r2SCAN+rVV10 shifted to the HSE06 gap gives BiMgInBr6 [P-31c, No. 163] an energy at which direct absorption first reaches 1 per micrometre of 3.14 eV, a calculated energy difference ΔE (absorption onset minus band gap) of 0.10 eV, an energy at which direct absorption first reaches 10 per micrometre of 3.35 eV, an α_dir(589 nm) of 0.00 per μm and a limiting efficiency of a 0.5-micrometre-thick solar cell based on the direct absorption spectrum of 3.1 %. r2SCAN shifted to the HSE06 gap gives Rb2MgZn2S4 [C2/m] an energy at which direct absorption first reaches 1 per micrometre of 3.82 eV, a calculated energy difference ΔE (absorption onset minus band gap) of 0.07 eV, an energy at which direct absorption first reaches 10 per micrometre of 4.79 eV, an α_dir(589 nm) of 0.00 per μm and a limiting efficiency of a 0.5-micrometre-thick solar cell based on the direct absorption spectrum of 0.2 %. r2SCAN+U shifted to the HSE06 gap gives Sr2Mn(BO3)2 [C2/m, No. 12] an energy at which direct absorption first reaches 1 per micrometre of 5.59 eV, a calculated energy difference ΔE (absorption onset minus band gap) of 0.77 eV, an energy at which direct absorption first reaches 10 per micrometre of 6.61 eV, an α_dir(589 nm) of 0.00 per μm and a limiting efficiency of a 0.5-micrometre-thick solar cell based on the direct absorption spectrum of 0.0 %. r2SCAN shifted to the HSE06 gap gives Na2PrHoS4 [P2/m] (remark: 4f levels left out) an energy at which direct absorption first reaches 1 per micrometre of 3.66 eV, a calculated energy difference ΔE (absorption onset minus band gap) of 0.58 eV, an energy at which direct absorption first reaches 10 per micrometre of 3.82 eV, an α_dir(589 nm) of 0.00 per μm and a limiting efficiency of a 0.5-micrometre-thick solar cell based on the direct absorption spectrum of 1.1 %. r2SCAN+rVV10 shifted to the HSE06 gap gives C3H12GaP [P21/m] an energy at which direct absorption first reaches 1 per micrometre of 6.40 eV, a calculated energy difference ΔE (absorption onset minus band gap) of 0.28 eV, an energy at which direct absorption first reaches 10 per micrometre of 6.79 eV, an α_dir(589 nm) of 0.00 per μm and a limiting efficiency of a 0.5-micrometre-thick solar cell based on the direct absorption spectrum of 0.0 %. r2SCAN shifted to the HSE06 gap predicts that InVO4-V has an energy at which direct absorption first reaches 1 per micrometre of 3.08 eV, a calculated energy difference ΔE (absorption onset minus band gap) of 0.04 eV, an energy at which direct absorption first reaches 10 per micrometre of 3.68 eV, an α_dir(589 nm) of 0.00 per μm and a limiting efficiency of a 0.5-micrometre-thick solar cell based on the direct absorption spectrum of 3.7 %. r2SCAN shifted to the HSE06 gap predicts that ZnTeF6 [R-3] has an energy at which direct absorption first reaches 1 per micrometre of 5.38 eV, a calculated energy difference ΔE (absorption onset minus band gap) of 0.48 eV, an energy at which direct absorption first reaches 10 per micrometre of 5.41 eV, an α_dir(589 nm) of 0.00 per μm and a limiting efficiency of a 0.5-micrometre-thick solar cell based on the direct absorption spectrum of 0.0 %. r2SCAN shifted to the HSE06 gap gives MgPuF5 [C2/c, No. 15] an energy at which direct absorption first reaches 1 per micrometre of 4.93 eV, a calculated energy difference ΔE (absorption onset minus band gap) of 1.05 eV, an energy at which direct absorption first reaches 10 per micrometre of 7.27 eV, an α_dir(589 nm) of 0.00 per μm and a limiting efficiency of a 0.5-micrometre-thick solar cell based on the direct absorption spectrum of 0.0 %. r2SCAN+rVV10 shifted to the HSE06 gap predicts that BaPbGeS4 [P21/m] has an energy at which direct absorption first reaches 1 per micrometre of 3.46 eV, a calculated energy difference ΔE (absorption onset minus band gap) of 0.28 eV, an energy at which direct absorption first reaches 10 per micrometre of 3.78 eV, an α_dir(589 nm) of 0.00 per μm and a limiting efficiency of a 0.5-micrometre-thick solar cell based on the direct absorption spectrum of 1.4 %. r2SCAN+U shifted to the HSE06 gap gives RbMnCl2F [P4/mmm, No. 123] an energy at which direct absorption first reaches 1 per micrometre of 5.99 eV, a calculated energy difference ΔE (absorption onset minus band gap) of 0.46 eV, an energy at which direct absorption first reaches 10 per micrometre of 6.26 eV, an α_dir(589 nm) of 0.00 per μm and a limiting efficiency of a 0.5-micrometre-thick solar cell based on the direct absorption spectrum of 0.0 %. r2SCAN shifted to the HSE06 gap predicts that CsYCr2O8 [P-3m1] has an energy at which direct absorption first reaches 1 per micrometre of 4.16 eV, a calculated energy difference ΔE (absorption onset minus band gap) of 0.16 eV, an energy at which direct absorption first reaches 10 per micrometre of 4.24 eV, an α_dir(589 nm) of 0.00 per μm and a limiting efficiency of a 0.5-micrometre-thick solar cell based on the direct absorption spectrum of 0.0 %. r2SCAN+rVV10 shifted to the HSE06 gap predicts that Tl2SeBr2Cl4 [I4/m, No. 87] has an energy at which direct absorption first reaches 1 per micrometre of 2.97 eV, a calculated energy difference ΔE (absorption onset minus band gap) of 0.33 eV, an energy at which direct absorption first reaches 10 per micrometre of 3.06 eV, an α_dir(589 nm) of 0.00 per μm and a limiting efficiency of a 0.5-micrometre-thick solar cell based on the direct absorption spectrum of 4.3 %. r2SCAN+rVV10 shifted to the HSE06 gap predicts that GdPSeS3 [P-1] has an energy at which direct absorption first reaches 1 per micrometre of 3.01 eV, a calculated energy difference ΔE (absorption onset minus band gap) of 0.29 eV, an energy at which direct absorption first reaches 10 per micrometre of 3.60 eV, an α_dir(589 nm) of 0.00 per μm and a limiting efficiency of a 0.5-micrometre-thick solar cell based on the direct absorption spectrum of 3.8 %. r2SCAN+U shifted to the HSE06 gap gives LiUCl4 [I4_1/a, No. 88] an energy at which direct absorption first reaches 1 per micrometre of 3.50 eV, a calculated energy difference ΔE (absorption onset minus band gap) of 0.09 eV, an energy at which direct absorption first reaches 10 per micrometre of 3.99 eV, an α_dir(589 nm) of 0.00 per μm and a limiting efficiency of a 0.5-micrometre-thick solar cell based on the direct absorption spectrum of 1.2 %. r2SCAN shifted to the HSE06 gap gives PrBS3 [Pna2_1, No. 33] (remark: 4f levels left out) an energy at which direct absorption first reaches 1 per micrometre of 3.41 eV, a calculated energy difference ΔE (absorption onset minus band gap) of 0.05 eV, an energy at which direct absorption first reaches 10 per micrometre of 3.71 eV, an α_dir(589 nm) of 0.00 per μm and a limiting efficiency of a 0.5-micrometre-thick solar cell based on the direct absorption spectrum of 1.6 %. r2SCAN shifted to the HSE06 gap gives NaTiF5 [C2/c, No. 15] an energy at which direct absorption first reaches 1 per micrometre of 6.86 eV, a calculated energy difference ΔE (absorption onset minus band gap) of 0.55 eV, an energy at which direct absorption first reaches 10 per micrometre of 7.06 eV, an α_dir(589 nm) of 0.00 per μm and a limiting efficiency of a 0.5-micrometre-thick solar cell based on the direct absorption spectrum of 0.0 %. r2SCAN shifted to the HSE06 gap predicts that LiGe2N3 [Cmc2_1, No. 36] has an energy at which direct absorption first reaches 1 per micrometre of 4.42 eV, a calculated energy difference ΔE (absorption onset minus band gap) of 0.04 eV, an energy at which direct absorption first reaches 10 per micrometre of 5.21 eV, an α_dir(589 nm) of 0.00 per μm and a limiting efficiency of a 0.5-micrometre-thick solar cell based on the direct absorption spectrum of 0.0 %. r2SCAN+rVV10 shifted to the HSE06 gap gives Ba2SrCaS4 [P2/m, No. 10] an energy at which direct absorption first reaches 1 per micrometre of 3.44 eV, a calculated energy difference ΔE (absorption onset minus band gap) of 0.36 eV, an energy at which direct absorption first reaches 10 per micrometre of 3.68 eV, an α_dir(589 nm) of 0.00 per μm and a limiting efficiency of a 0.5-micrometre-thick solar cell based on the direct absorption spectrum of 1.5 %. r2SCAN+U shifted to the HSE06 gap gives Cd2MnSbO6 [C2/m] an energy at which direct absorption first reaches 1 per micrometre of 3.02 eV, a calculated energy difference ΔE (absorption onset minus band gap) of 0.03 eV, an energy at which direct absorption first reaches 10 per micrometre of 3.69 eV, an α_dir(589 nm) of 0.00 per μm and a limiting efficiency of a 0.5-micrometre-thick solar cell based on the direct absorption spectrum of 3.4 %. r2SCAN+U shifted to the HSE06 gap gives Ni-diopside (CaNiSi2O6) an energy at which direct absorption first reaches 1 per micrometre of 6.06 eV, a calculated energy difference ΔE (absorption onset minus band gap) of 0.08 eV, an energy at which direct absorption first reaches 10 per micrometre of 6.41 eV, an α_dir(589 nm) of 0.00 per μm and a limiting efficiency of a 0.5-micrometre-thick solar cell based on the direct absorption spectrum of 0.0 %. r2SCAN shifted to the HSE06 gap predicts that CsFeAlH6 [P312] has an energy at which direct absorption first reaches 1 per micrometre of 3.24 eV, a calculated energy difference ΔE (absorption onset minus band gap) of 0.27 eV, an energy at which direct absorption first reaches 10 per micrometre of 3.66 eV, an α_dir(589 nm) of 0.00 per μm and a limiting efficiency of a 0.5-micrometre-thick solar cell based on the direct absorption spectrum of 2.4 %. r2SCAN+rVV10 shifted to the HSE06 gap gives C20H18O [P-1, No. 2] an energy at which direct absorption first reaches 1 per micrometre of 3.36 eV, a calculated energy difference ΔE (absorption onset minus band gap) of 0.09 eV, an energy at which direct absorption first reaches 10 per micrometre of 4.29 eV, an α_dir(589 nm) of 0.00 per μm and a limiting efficiency of a 0.5-micrometre-thick solar cell based on the direct absorption spectrum of 1.3 %. r2SCAN shifted to the HSE06 gap predicts that Na6OBr4 [R-3c, No. 167] has an energy at which direct absorption first reaches 1 per micrometre of 3.53 eV, a calculated energy difference ΔE (absorption onset minus band gap) of 0.34 eV, an energy at which direct absorption first reaches 10 per micrometre of 5.84 eV, an α_dir(589 nm) of 0.00 per μm and a limiting efficiency of a 0.5-micrometre-thick solar cell based on the direct absorption spectrum of 1.4 %. r2SCAN shifted to the HSE06 gap gives BiGa2S4 [P4/nnc, No. 126] an energy at which direct absorption first reaches 1 per micrometre of 3.44 eV, a calculated energy difference ΔE (absorption onset minus band gap) of 0.14 eV, an energy at which direct absorption first reaches 10 per micrometre of 3.46 eV, an α_dir(589 nm) of 0.00 per μm and a limiting efficiency of a 0.5-micrometre-thick solar cell based on the direct absorption spectrum of 1.5 %. r2SCAN+rVV10 shifted to the HSE06 gap predicts that C4H6N4O [P2_1/c, No. 14] has an energy at which direct absorption first reaches 1 per micrometre of 4.70 eV, a calculated energy difference ΔE (absorption onset minus band gap) of 0.08 eV, an energy at which direct absorption first reaches 10 per micrometre of 4.91 eV, an α_dir(589 nm) of 0.00 per μm and a limiting efficiency of a 0.5-micrometre-thick solar cell based on the direct absorption spectrum of 0.0 %. r2SCAN shifted to the HSE06 gap + spin-orbit coupling predicts that Li3LuI6 [C2] has an energy at which direct absorption first reaches 1 per micrometre of 4.29 eV, a calculated energy difference ΔE (absorption onset minus band gap) of 0.31 eV, an energy at which direct absorption first reaches 10 per micrometre of 4.53 eV, an α_dir(589 nm) of 0.00 per μm and a limiting efficiency of a 0.5-micrometre-thick solar cell based on the direct absorption spectrum of 0.0 %. r2SCAN shifted to the HSE06 gap predicts that Cs2Pb(CO3)2 [R-3m, No. 166] has an energy at which direct absorption first reaches 1 per micrometre of 5.55 eV, a calculated energy difference ΔE (absorption onset minus band gap) of 0.34 eV, an energy at which direct absorption first reaches 10 per micrometre of 5.79 eV, an α_dir(589 nm) of 0.00 per μm and a limiting efficiency of a 0.5-micrometre-thick solar cell based on the direct absorption spectrum of 0.0 %. r2SCAN shifted to the HSE06 gap predicts that TlLuBeF6 [P2_1/m, No. 11] has an energy at which direct absorption first reaches 1 per micrometre of 6.81 eV, a calculated energy difference ΔE (absorption onset minus band gap) of 0.16 eV, an energy at which direct absorption first reaches 10 per micrometre of 6.86 eV, an α_dir(589 nm) of 0.00 per μm and a limiting efficiency of a 0.5-micrometre-thick solar cell based on the direct absorption spectrum of 0.0 %. r2SCAN+rVV10 shifted to the HSE06 gap predicts that C7H12O4 [C2, No. 5] has an energy at which direct absorption first reaches 1 per micrometre of 5.93 eV, a calculated energy difference ΔE (absorption onset minus band gap) of 0.06 eV, an energy at which direct absorption first reaches 10 per micrometre of 7.43 eV, an α_dir(589 nm) of 0.00 per μm and a limiting efficiency of a 0.5-micrometre-thick solar cell based on the direct absorption spectrum of 0.0 %. r2SCAN shifted to the HSE06 gap predicts that BaAcTcN4 [P2_1/m, No. 11] has an energy at which direct absorption first reaches 1 per micrometre of 2.94 eV, a calculated energy difference ΔE (absorption onset minus band gap) of 0.16 eV, an energy at which direct absorption first reaches 10 per micrometre of 3.41 eV, an α_dir(589 nm) of 0.00 per μm and a limiting efficiency of a 0.5-micrometre-thick solar cell based on the direct absorption spectrum of 4.8 %. r2SCAN shifted to the HSE06 gap gives CmIrH6 [R-3m, No. 166] an energy at which direct absorption first reaches 1 per micrometre of 3.18 eV, a calculated energy difference ΔE (absorption onset minus band gap) of 0.16 eV, an energy at which direct absorption first reaches 10 per micrometre of 3.71 eV, an α_dir(589 nm) of 0.00 per μm and a limiting efficiency of a 0.5-micrometre-thick solar cell based on the direct absorption spectrum of 2.8 %. r2SCAN+U+rVV10 shifted to the HSE06 gap predicts that Tl2CaMnBr6 [R-3, No. 148] has an energy at which direct absorption first reaches 1 per micrometre of 4.63 eV, a calculated energy difference ΔE (absorption onset minus band gap) of 0.11 eV, an energy at which direct absorption first reaches 10 per micrometre of 5.00 eV, an α_dir(589 nm) of 0.00 per μm and a limiting efficiency of a 0.5-micrometre-thick solar cell based on the direct absorption spectrum of 0.0 %.